formula; space group; functional; 400–700 nm absorption cross section per volume of a sphere in water in the small-particle limit [μm²/μm³]; 700–1350 nm absorption cross section per volume of a sphere in water in the small-particle limit [μm²/μm³]
CuAsTe; No. 12; r2SCAN; 20; 4.6
SrAu4Bi; F-43m; r2SCAN; 14; 3.5
YRu₄Si₂; No. 136; r2SCAN; 11; 3.7
Sr₂PdAuP₂; No. 187; r2SCAN; 17; 11
C15 ZrMo₂; -; r2SCAN; 8.9; 2.6
Ca₂Pt₃; No. 64; r2SCAN; 15; 4.9
Ba₂LaTe₃; No. 164; r2SCAN+rVV10; 3.4; 16
Ni₅PdAl₆; No. 65; r2SCAN; 20; 9.3
Cr₄AlSi; No. 123; r2SCAN; 8.3; 3.4
SrIn₂Ga₂; No. 139; r2SCAN; 12; 4.4
Mg₃In; No. 47; r2SCAN; 5.6; 1.8
MgRh2Ga5; Immm; r2SCAN; 15; 4.6
BaTeSe₂; No. 21; r2SCAN+rVV10; 17; 7.4
LaMg₉Pd₂; No. 141; r2SCAN; 21; 3.6
beta-AuSe; No. 12; r2SCAN+rVV10; 15; 1.6
Sr₂AuZn₃; No. 69; r2SCAN; 28; 6.6